{"compound": "ZnInGaO4", "space_group": "R3m", "system": "point defect Pt_In, ordered model, q = +1, n_def = 1×10²⁰ cm⁻³, T = 300 K, BTE-RTA without phonon-carrier scattering", "method": "PBEsol (partly with r²SCAN force constants) + T-matrix and Boltzmann transport", "remark": "the same calculation in r2SCAN missed its lab check on dopants that give free carriers; the defect's scattering is probably a little low; the real, disordered material conducts heat much less well", "phonon MFP Λ at κ_cum/κL = 50% [nm]": 190}